Q: What does PBEsol on r²SCAN+rVV10 geometries give for a free-standing (010) film of 6 cation layers cut from polar orthorhombic (Pca21) ZrO2 (polar axis c, 2×1 cell, bare, doped with 2 Y for Zr and 1 O vacancy per 54 Å² cell, dopants in the second cation layer) (remark: the same calculation in r2SCAN+rVV10 missed its lab check; the doped film is only metastable; the doped film is only metastable with the dopants in the middle; includes a rearrangement of a face with the dopants in the middle)?
A: The yttrium segregation energy with respect to the slab center (negative values favor segregation) is 0.186 eV per Y.